formula & case & functional & remark & zinc-67 isotropic hyperfine constant [MHz] & smallest-magnitude principal value of the ⁶⁷Zn hyperfine tensor [MHz] & ⁶⁷Zn hyperfine principal value (intermediate in magnitude) [MHz] & principal ⁶⁷Zn HFCC (largest in magnitude) [MHz] \\
\hline
a-InGaZnO$_4$ model prepared by cooling at 270 K/ps & Zn atom (neighbours O at 1.88, 1.90 and 1.92 Å; nearest metal Ga at 2.80 Å; 2.3 Å from the defect) at an O vacancy (charge +1; the missing O was bonded to 1 In and 3 Zn; nearest metals In at 1.6 Å, Zn at 1.9 Å, Zn at 2.3 Å, Zn at 2.4 Å and Ga at 3.6 Å) & HSE06 on r2SCAN geometries & not checked against measurements; a learned potential made the glass; the isotropic part lacks core polarization; this form is never the stable one in HSE06 & -7.8 & -5.1 & -8.4 & -10.0 \\